First-principles data

When Cu1 Ge1 Rh1 S4 (space group Imma) is calculated with DFT-r2SCAN, the closest Cu–S contact distance is 2.28 Å, the closest Rh–S contact distance is 2.36 Å and the closest Ge–S contact distance is 2.38 Å.

We ran r2SCAN+rVV10 on O3 Pd1 Se1 (space group P21/m) (for T = 600 K) and found that its frequency ω at which the normalized cumulative κL of 100 nm grains reaches 50% is 61 1/cm and its frequency ω at which the normalized cumulative κL of 100 nm grains reaches 90% is 227 1/cm.